Calculations on a sheet of GaTe [R3m] (4 layers) with PBE+D3(BJ) yield an average nearest-neighbor distance of 2.564 Å, a vertical distance between the top and bottom atoms of 29.89 Å and a mean interlayer distance of 8.293 Å.
Calculations on a nanosheet of TlAlBr₄ [C2/m] (2 layers) with vdW-DF-cx yield an ionization potential (IP) of 6.46 eV.
With PBE, we obtain for the (001) surface plane of testibiopalladite (PdSbTe) (6.6 Å film) an ionization potential (IP) of 4.65 eV.
With PBEsol, we obtain for thortveitite-type cadmium diarsenate (remark: doubtful: it includes the strain energy of another functional's geometry) a ΔH_f of -1.27 eV per atom.
Calculations on the GeSiN₂O (010) surface [Cc] (11.3 Å film) with PBE0@PBE yield a calculated minimum vertical band gap of 4.685 eV.
Calculations on selenium substituting for bromine in ordered AuBr₀.₅I₀.₅ [Amm2] (1 in 8) with PBE+D3(BJ) yield a substitutional energy of 0.97 eV.
Calculations on Au₃NbSeS₃ [R3m] with PBE yield a density of 6.596 g/cm³, an average nearest-neighbor distance of 2.437 Å, a cell parameter a of 8.571 Å, a length of lattice vector c of 10.20 Å, a mean interatomic distance between selenium and its 4 nearest neighbouring atoms of 2.603 Å and a mean interatomic distance between sulfur and its 4 nearest neighbouring atoms of 2.479 Å.
When Ta0.5Hf0.5C (alloy, rock salt, Fm-3m) is measured, the density is 13.6 g/cm³ (X-ray diffraction). With PBEsol, we obtain for HfTaC2 [R-3m] a cell parameter a of 3.190 Å, a length of lattice vector c of 15.68 Å, a density of 13.82 g/cm³, an average nearest-neighbor distance of 2.244 Å and a minimum distance between any two atoms of 2.230 Å.
Calculations on the YAg₂ (100) surface [I4/mmm] (3.6 Å film) with PET-OMat-S (machine-learned potential) yield a γ_surf of 1.13 J m-2.
Calculations on Zr₆C₅N [P3̄m1] with LAK yield a DOS near E_F (about ±0.4 eV) of 0.148 states/eV per atom.
Calculations on MgScAlO4 [R3m] with LDA yield a calculated energy gap of 4.28 eV.
With r2SCAN, we obtain for Ta₃CN₂ [Pmm2] a DOS near E_F (about ±0.4 eV) of 0.217 states/eV per atom.
Calculations on ordered MoS₀.₇₅Te₀.₂₅Se [Pm] with LDA yield a harmonic mean of the directional hole effective masses of 1.072 m0 and a ΔE_mix vs. Pm Mo₄S₃Te₅ and Pm Mo₄S₃Se₅ of 10.26 meV per atom.
With PBE, we obtain for the CdMnTe₂ (112̄0) surface [P3̄m1] (8.5 Å film) an average nearest-neighbor distance of 2.873 Å, a separation of the film's two opposite outermost atomic planes of 8.246 Å and a minimum distance between any two atoms of 2.842 Å.
Calculations on the neutral tellurium vacancy (site 1 of 4) in a sheet of Sb₄AsTe₄Br (20-atom cell) with PBEsol (remark: doubtful) yield a conduction band minimum below the vacuum level of 5.12 eV.
With PBEsol, we obtain for GaAlNAs [P3m1] a DOS near E_F (about ±0.2 eV) of 0.146 states/eV per atom.
Calculations on ordered Ga₀.₈Al₀.₂P₀.₂As₀.₈ [Imm2] with PET-OMat-S (machine-learned potential) yield a ΔH_f of -0.38 eV per atom.
Calculations on vanadium substituting for hafnium (next to 3 S and 3 Se) in Hf₂ZrS₅Se [P3m1] (12.5% V) with PBE+D3(BJ) yield a total spin magnetic moment of the cell of 1.001 μ_B and a largest local spin magnetic moment μ_spin of 1.103 μ_B.
With PBE+D3(BJ), we obtain for SiPBr [Ima2] a cell parameter a of 5.747 Å, a b of 4.907 Å and a length of lattice vector c of 11.21 Å.
Calculations on the neutral phosphorus vacancy (site 3 of 4) in InAl₂P₃ [Pmm2] (24-atom cell) with r2SCAN yield an average outward movement of the atoms coordinating the defect site of -0.186 Å and a displacement d_max of the most displaced host atom of 0.807 Å.
With LDA, we obtain for nitrogen substituting for oxygen in tetragonal lanthanum orthovanadate (4.17% N) a total spin magnetic moment of the cell of 1 μ_B and a largest local spin magnetic moment μ_spin of 0.844 μ_B.
Calculations on ordered Al₀.₂Ga₀.₈As₀.₂Sb₀.₈ [Cm] with PBEsol yield a volume per atom of 27.5 Å³/atom.
With PBEsol, we obtain for CsAg₂I₃ [Cmcm] a static ε_r of 8.1.
Calculations on the (10-10) surface of 6H-ZnS [P63mc] (4.3 Å film) with MACE-MPA-0 (machine-learned potential) yield a γ_surf of 0.72 J m-2.